gas-phase reaction TiCp(NMe2)3 + H2 → TiH(NMe2)3 + CpH; transition-state theory on ωB97M(2)//PBE0-D3(BJ) (remark: not checked against measurements); log10 k_eff (s⁻¹) per molecule at 100 Pa co-reactant pressure and 200 °C: -19.0; log10 k_eff (s⁻¹) per molecule at 100 Pa co-reactant pressure and 300 °C: -15.0; log10 k_eff (s⁻¹) per molecule at 100 Pa co-reactant pressure and 400 °C: -12.2
the gas-phase reaction AsBr3 + H2O → AsBr2(OH) + HBr; transition-state theory on r²SCAN-D4//PBE0-D3(BJ) (remark: not checked against measurements; the barrier from the reactants' complex may be much higher); log10 k_eff (s⁻¹) per molecule at 100 Pa co-reactant pressure and 200 °C: -2.7; log10 k_eff (s⁻¹) per molecule at 100 Pa co-reactant pressure and 300 °C: -1.8; log10 k_eff (s⁻¹) per molecule at 100 Pa co-reactant pressure and 400 °C: -1.1
gas-phase reaction NbBr5 + H2O → NbBr4(OH) + HBr; transition-state theory on ωB97M(2)//PBE0-D3(BJ) (remark: not checked against measurements; the barrier from the reactants' complex may be much higher); log10 k_eff (s⁻¹) per molecule at 100 Pa co-reactant pressure and 200 °C: 0.0; log10 k_eff (s⁻¹) per molecule at 100 Pa co-reactant pressure and 300 °C: 0.5; log10 k_eff (s⁻¹) per molecule at 100 Pa co-reactant pressure and 400 °C: 0.8
gas-phase reaction ZrH4 + H2S → ZrH3(SH) + H2; transition-state theory on CCSD(T)//PBE0-D3(BJ) (remark: not checked against measurements; the reactants first form a complex; the barrier from the reactants' complex may be much higher); log10 k_eff (s⁻¹) per molecule at 100 Pa co-reactant pressure and 300 °C: 6.5; log10 k_eff (s⁻¹) per molecule at 100 Pa co-reactant pressure and 400 °C: 6.3
gas-phase reaction Y(EtCp)3 + NH3 → Y(EtCp)2(NH2) + EtCpH; transition-state theory on r²SCAN-D4//PBE0-D3(BJ) (remark: not checked against measurements; the saddle lies below the separated products; the barrier from the reactants' complex may be much higher); log10 k_eff (s⁻¹) per molecule at 100 Pa co-reactant pressure and 200 °C: -2.6; log10 k_eff (s⁻¹) per molecule at 100 Pa co-reactant pressure and 300 °C: -1.7; log10 k_eff (s⁻¹) per molecule at 100 Pa co-reactant pressure and 400 °C: -1.2
gas-phase reaction TaF5 + H2 → TaHF4 + HF; transition-state theory on ωB97M-V//PBE0-D3(BJ) (remark: not checked against measurements; the saddle lies below the separated products); log10 k_eff (s⁻¹) per molecule at 100 Pa co-reactant pressure and 200 °C: -12.2; log10 k_eff (s⁻¹) per molecule at 100 Pa co-reactant pressure and 300 °C: -9.3; log10 k_eff (s⁻¹) per molecule at 100 Pa co-reactant pressure and 400 °C: -7.3
gas-phase reaction RuCp(dmpd) + NH3 → RuCp(NH2) + Hdmpd, dmpd: 2,4-dimethylpentadienyl; transition-state theory on ωB97M-V//PBE0-D3(BJ) (remark: not checked against measurements; the saddle lies below the separated products; the barrier from the reactants' complex may be much higher); log10 k_eff (s⁻¹) per molecule at 100 Pa co-reactant pressure and 200 °C: -12.9; log10 k_eff (s⁻¹) per molecule at 100 Pa co-reactant pressure and 300 °C: -8.9; log10 k_eff (s⁻¹) per molecule at 100 Pa co-reactant pressure and 400 °C: -6.7
gas-phase reaction Al(NMe2)3 + NH3 → Al(NH2)(NMe2)2 + HNMe2; transition-state theory on CCSD(T)//PBE0-D3(BJ) (remark: not checked against measurements; the saddle lies below the separated products; the reactants first form a complex; the barrier from the reactants' complex may be much higher); log10 k_eff (s⁻¹) per molecule at 100 Pa co-reactant pressure and 200 °C: 5.0; log10 k_eff (s⁻¹) per molecule at 100 Pa co-reactant pressure and 300 °C: 4.6; log10 k_eff (s⁻¹) per molecule at 100 Pa co-reactant pressure and 400 °C: 4.4
the gas-phase reaction GaEt3 + H2S → GaEt2(SH) + C2H6; transition-state theory on ωB97M-V//PBE0-D3(BJ) (remark: not checked against measurements; the barrier from the reactants' complex may be much higher); log10 k_eff (s⁻¹) per molecule at 100 Pa co-reactant pressure and 200 °C: -2.8; log10 k_eff (s⁻¹) per molecule at 100 Pa co-reactant pressure and 300 °C: -1.9; log10 k_eff (s⁻¹) per molecule at 100 Pa co-reactant pressure and 400 °C: -1.2
gas-phase reaction GeEt4 + HF → GeEt3F + C2H6; transition-state theory on ωB97M-V//PBE0-D3(BJ) (remark: not checked against measurements; the barrier from the reactants' complex may be much higher); log10 k_eff (s⁻¹) per molecule at 100 Pa co-reactant pressure and 200 °C: -12.6; log10 k_eff (s⁻¹) per molecule at 100 Pa co-reactant pressure and 300 °C: -9.8; log10 k_eff (s⁻¹) per molecule at 100 Pa co-reactant pressure and 400 °C: -7.8
the gas-phase reaction Zn(OEt)2 + NH3 → Zn(NH2)(OEt) + EtOH; transition-state theory on PBE0-D3(BJ) (remark: not checked against measurements; the saddle lies below the separated products; the reactants first form a complex; the barrier from the reactants' complex may be much higher); log10 k_eff (s⁻¹) per molecule at 100 Pa co-reactant pressure and 200 °C: 3.5; log10 k_eff (s⁻¹) per molecule at 100 Pa co-reactant pressure and 300 °C: 3.3; log10 k_eff (s⁻¹) per molecule at 100 Pa co-reactant pressure and 400 °C: 3.2
gas-phase reaction SiF4 + NH3 → SiF3(NH2) + HF; transition-state theory on CCSD(T)//PBE0-D3(BJ) (remark: not checked against measurements; the barrier from the reactants' complex may be much higher); log10 k_eff (s⁻¹) per molecule at 100 Pa co-reactant pressure and 200 °C: -10.1; log10 k_eff (s⁻¹) per molecule at 100 Pa co-reactant pressure and 300 °C: -7.8; log10 k_eff (s⁻¹) per molecule at 100 Pa co-reactant pressure and 400 °C: -6.1